r2SCAN predicts that an O atom (bonded to 1 In and 2 Ga; 3.50 Å from the defect) at an O vacancy holding one H (charge +1; as H on metal; the missing O was bonded to 2 In and 1 Ga; nearest metals In at 2.1 Å, In at 2.2 Å, Ga at 2.9 Å, Zn at 3.8 Å and Zn at 4.1 Å) in reduced-density amorphous InGaZnO4 (ρ = 5.53 g cm⁻³) (remark: such values missed their lab check; a learned potential made the glass) has a C_Q (e²qQ/h) of ¹⁷O of 4.27 MHz and an asymmetry η_Q of the quadrupole coupling tensor of 0.66.
transition-state theory on optB88-vdW//r2SCAN+rVV10 predicts that H2 adsorbed on a full inhibitor layer of (dimethylamino)trimethylsilane (bound by SiMe3(NMe2) + H* → SiC3H9* + C2H7N; 2.8 per nm²) on amorphous SiO2 with 4.1 OH per 100 Å² of surface (1.45 nm² periodic slab, gas held at 10 Pa) (remark: r2SCAN+rVV10 missed its lab check on layers' densities and losses; one patch of a glass that a learned potential made; the slab has a lower form) has a lg θ_eq for molecular adsorption at 250 °C, with no reactions considered of -6.4.